First-principles data

Within r²SCAN+rVV10, the reaction O-Sc(C5H5)2* + O3 → O-Sc(C5H5)(C5H5O3)* (oxidant's insertion; following O-H* + ScCp3 → O-Sc(C5H5)2* + CpH; the grafted Sc is bonded to one O and one OH of the surface) on α-cristobalite SiO2(101) with 4.9 single Si-OH groups per nm² (surface supercell of 1.63 nm²) is found to have a distance between C and O at the transition state, the shorter of two bonds the reaction forms of 1.71 Å, a TS bond distance C-O, longer of the two bonds formed in the reaction of 2.66 Å and a lower bound on the imaginary vibrational wavenumber of the transition state of 232 cm⁻¹.